alpha-cristobalite SiO₂ (101) surface, single silanol coverage 4.9 /nm², reaction O-SbCl2* + H2S → O-SbCl(SH)* + HCl (co-reactant's ligand exchange; following O-H* + SbCl3 → O-SbCl2* + HCl; the grafted Sb is bonded to one O of the surface), periodic surface cell, 1.63 nm² by transition-state theory on rev-vdW-DF2//r2SCAN+rVV10 (remark: r2SCAN+rVV10 missed its lab check on barriers; a higher saddle may lie on the way; the products lie above the transition state) => log10 of the rate constant of crossing the barrier in s⁻¹ (from the adsorbed state, 300 °C) 5.9, log10 of the rate constant of crossing the barrier in s⁻¹ (from the adsorbed state, 400 °C) 6.6